First-principles data

gas-phase reaction [GaH2Br]2 → 2 GaH2Br; ωB97M(2)//PBE0-D3(BJ) (remark: not checked against measurements); ΔH_diss at 298 K: 99.9 kJ mol⁻¹
gas-phase reaction TiH(OMe)3 → TiH(OMe)2 + OMe; a collision-limit estimate on r2SCAN-D4//PBE0-D3(BJ) (remark: not checked against measurements); maximum possible log10 k∞ at 200 °C, k∞ in s⁻¹: -27.7; maximum possible log10 k∞ at 300 °C, k∞ in s⁻¹: -19.5; maximum possible log10 k∞ at 400 °C, k∞ in s⁻¹: -13.7
m-ZrO2, missing O atom, 3-fold Zr-coordinated O site, mean distance 2.09 Å, total magnetic moment 0 μB for q = +2 and 1 μB for q = +1; DD-r2SCAN (remark: such values missed their lab check); vertical transition energy for radiative electron capture, initial charge state +2: 0.86 eV; E_opt (vertical), electron photoionization to the conduction band from charge +1: 3.18 eV
substitutional Ti at the Si site 2.5 Å below the Ni/Si-terminated NiSi(111) surface, indices refer to a cell with b < a < c; r2SCAN+rVV10 on rescaled rev-vdW-DF2 geometries (remark: the same calculation in rev-vdW-DF2 missed its lab check on pure metals); substitution energy of Ti for Si relative to bulk Ti and bulk Si: 0.27 eV; energy of segregation from the corresponding site 4.9 Å deep to this site (negative if favorable): -0.25 eV
amorphous In-Ga-Zn oxide (In:Ga:Zn = 1:1:2), H atom (neighbours Zn at 1.65 Å (which has 3 O), Zn at 1.69 Å (3 O); nearest O at 2.69 and 2.83 Å) at an O vacancy holding one H (charge -1; as H on metal; the missing O was bonded to 1 In, 1 Ga and 2 Zn; nearest metals Zn at 1.9 Å, Zn at 1.9 Å, In at 2.5 Å, Ga at 2.9 Å and In at 3.4 Å); HSE06 on r2SCAN geometries (remark: such values missed their lab check, which had only other elements; a learned potential made the glass; it may ionize in a larger cell; metals trap two of the electrons, and in HSE06 such forms are almost never as stable as charge +1; includes a lasting rearrangement of the glass); ²H C_Q: 0.062 MHz; electric field gradient asymmetry parameter: 0.56
NbB2 (P6/mmm), Cu migration by the vacancy mechanism, on Nb's site, paired with a vacancy of Nb; HSE06 on r2SCAN geometries (remark: not checked against measurements; a hybrid on so coarse a k-mesh is unreliable in a metal; activation energies built on it missed their lab check); in-plane migration barrier, (001) plane: 5.26 eV; highest saddle-point energy for solute jumps, relative to the most stable solute–vacancy pair: 5.26 eV
the reaction Mo(CH3NCH2)(N(CH3)2)3* → Mo(N(CH3)2)3* + CH3NCH2* on Mo(321); r2SCAN+rVV10//rev-vdW-DF2 (remark: the same calculation in rev-vdW-DF2 missed its lab check); reaction barrier measured from the adsorbed reactant: 0.36 eV
amorphous InGaZnO_x (In/Ga/Zn molar ratio 3/1/1), O atom (bonded to 2 In, 1 Ga and 1 Zn; 3.31 Å from the defect) at interstitial H (charge -1; as a hydroxyl; nearest metals Zn at 2.3 Å, Zn at 2.5 Å, In at 2.5 Å, In at 2.8 Å and Ga at 3.0 Å); DFT-r2SCAN (remark: not checked against measurements; a learned potential made the glass; metals trap two of the electrons, and in HSE06 such forms are almost never as stable as charge +1; includes a lasting rearrangement of the glass; without the cell's charged background, about 0.2 eV higher per unit of positive charge; with the core hole its sign may differ); ΔE_B(O 1s, initial state) with respect to the pristine-film O average: 0.27 eV; initial-state O 1s core-level shift (CLS) from the same atom's binding energy in the pristine structure: 0.09 eV
an isolated pair of neutral Rh and I atoms, lowest electronic state found, relative to the separate atoms; scalar-relativistic MP2 (remark: not checked against measurements); interatomic potential energy U(r) at r = 1 Å: 268.7 eV; interatomic potential energy U(r) at r = 1.1 Å: 172.4 eV; interatomic potential energy U(r) at r = 1.2 Å: 110.0 eV; interatomic potential energy U(r) at r = 1.3 Å: 70.01 eV; interatomic potential energy U(r) at r = 1.4 Å: 43.37 eV; interatomic potential energy U(r) at r = 1.5 Å: 26.31 eV
4H-SiC (P63mc), interstitial C next to interstitial O, 4H polytype, charge +1, spin 1/2, about Cs symmetry, nucleus: Si with 3 C at 1.72 to 1.79 Å and 1 O at 1.74 Å, 1.72 Å from the atom with the most spin; DFT-HSE06; Voronoi atomic spin population ρ: 0.014 electrons; site-projected net spin of s character (PAW sphere): -0.004 electrons; atomic p spin population ρ_p (PAW sphere): -0.007 electrons; d-orbital spin population in the atom's PAW sphere: 0.016 electrons
neutral Sc atom interacting with a neutral Ag atom in vacuum, lowest electronic state found, relative to the separated-atom limit; scalar-relativistic LDA (remark: not checked against measurements); interatomic potential energy U(r) at r = 0.25 Å: 10149.7 eV; interatomic potential energy U(r) at r = 0.3 Å: 6707.5 eV; interatomic potential energy U(r) at r = 0.35 Å: 4502.7 eV; interatomic potential energy U(r) at r = 0.4 Å: 3150.0 eV; interatomic potential energy U(r) at r = 0.45 Å: 2273.3 eV; interatomic potential energy U(r) at r = 0.5 Å: 1683.0 eV
SiH2 adsorbed on bare α-Al2O3(0001), coverage 0.73 per nm², intact; rev-vdW-DF2//r2SCAN+rVV10 (remark: not checked against measurements; at best metastable, as a reacted form is lower in r2SCAN+rVV10); adsorption energy (negative if bound): -2.27 eV
Rh(C2H5)F5(ads) on Rh(111); RPBE//rev-vdW-DF2 (remark: the same calculation in rev-vdW-DF2 missed its lab check; some starts fell apart, so it may be short-lived); formation energy relative to Rh(s), CH4(g), HF(g) and H2(g): 4.80 eV
slab of Pca2_1 Hf0.5Zr0.5O2(111) in contact on both sides with the (111) surface of short-circuited platinum electrodes, 6-cation-layer film, cation-ordered, fcc Pt electrodes strained to the film's lattice, monodomain, sharp interfaces, polarization referenced to the cubic fluorite phase; PBEsol on r2SCAN+rVV10 geometries (remark: not checked against measurements; an electrode reconstructed); out-of-plane electric field in the film (negative when opposite to the polarization): 0.1 MV/cm
non-crystalline InGaZnO4, O atom (bonded to 1 In, 1 Ga and 2 Zn; 2.85 Å from the defect) at an O vacancy holding one H (charge -1; as H on metal; the missing O was bonded to 1 In, 1 Ga and 1 Zn; nearest metals In at 1.8 Å, Zn at 1.9 Å, Ga at 2.1 Å, In at 2.7 Å and In at 3.5 Å); DFT-r2SCAN (remark: such values missed their lab check; a learned potential made the glass; it may ionize in a larger cell; metals trap two of the electrons, and in HSE06 such forms are almost never as stable as charge +1); ¹⁷O C_Q: -1.26 MHz; electric field gradient asymmetry parameter: 0.10
the reaction Co(CO)(NO)* → Co(NO)* + CO* on Co/Si-terminated CoSi(100); rev-vdW-DF2; d(Co–C) at the transition state for the bond being cleaved: 3.05 Å; modulus of the imaginary harmonic frequency of the transition structure on a rigid slab: 95 cm^-1; net Bader charge of the adsorbate at the transition state: -0.38 e; ΔE_ZPE‡ for the forward reaction: -0.02 eV
a single Ir adatom on W(110) under 1.5% of biaxial compression; r2SCAN+rVV10 (remark: this method missed its lab check on metal adatoms); adatom adsorption energy, E_ads = E(slab+atom) − E(slab) − E(atom): -7.818 eV
wurtzite AlN (P63mc), Si on Al's site next to Si on Al's site, in its lowest form at each charge; DFT-r2SCAN (remark: not checked against measurements); lowest eigenvalue of the elastic dipole tensor in charge state 0 (positive for lattice expansion): -4.6 eV; second-largest principal component of the elastic dipole tensor for charge state 0 (positive if the defect expands the lattice): -0.5 eV; highest principal component of the elastic dipole tensor, P_max (charge state 0, positive for expansion of the host): 7.9 eV
gaseous tin dichloride (SnCl2), Sn atom (bonded to 2 Cl), isolated molecular species; r2SCAN on r2SCAN+rVV10 geometries; net Bader charge of the tin atom in the ground state: 1.18 e; net Bader charge of the core-ionized tin atom, core-hole charge included: 1.65 e
HBr adsorbed on TiN(111), with a full layer of NH in the places of the next N, coverage 1.08 per nm², intact; r2SCAN+rVV10 (remark: an idealized termination; at best metastable, as a reacted form is lower in r2SCAN+rVV10); Bader net charge on the adsorbed molecule or its fragments: -0.03 e; ΔΦ: 0.57 eV
an interstitial O2 molecule in amorphous In-Ga-Zn oxide (In:Ga:Zn = 2:3:1), Fermi level at the conduction band minimum, against O2 gas; DFT-HSE06 (remark: a learned potential made the glass; not checked against measurements, and a related check on crystals missed; without dispersion); site-to-site standard deviation of the formation energy E_f in the 0 charge state (sites beside voids): 0.41 eV; site-to-site standard deviation of the formation energy E_f in the -1 charge state (sites beside voids): 0.36 eV; site-to-site standard deviation of the formation energy E_f in the -2 charge state (sites beside voids): 0.28 eV
monoclinic HfO2, H-H pair (H_i–H_i), ground-state configuration in each charge state; DFT-HSE06 (remark: the pair may not be bound; not checked against measurements); ε(+2/0) − E_VBM at ΔV/V = -1.5% (hydrostatic): 3.489 eV; ε(+2/0) − E_VBM at ΔV/V = +1.5% (hydrostatic): 3.462 eV; Fermi level above E_V at which the stable charge state changes between +2 and 0, with -2% biaxial strain in the (001) plane: 3.499 eV; CTL (+2/0) referenced to the valence band edge at -1% strain, uniaxial loading along [100]: 3.486 eV; CTL (+2/0) referenced to the valence band edge at +1% strain, uniaxial loading along [100]: 3.441 eV
substitutional As at the Ir site 0.6 Å below the Si-terminated IrSi(011) surface, lattice parameters b < a < c, As moves off the lattice site on relaxation; BEEF-vdW on rescaled rev-vdW-DF2 geometries (remark: the same calculation in rev-vdW-DF2 missed its lab check on pure metals; reference state: a whole plane shifted sideways, so it may depend on the slab's size); energy of segregation from the corresponding site 3.5 Å deep to this site (negative if favorable): -1.56 eV
FeSi-type RuSi, Cl substitutional on Si; DFT-r2SCAN; d_min(Cl–Ru), q = +1: 2.28 Å; displacement of Cl from the lattice site in charge state +1: 0.21 Å; d_min(Cl–Ru), q = 0: 2.27 Å; displacement of Cl from the lattice site in charge state 0: 0.23 Å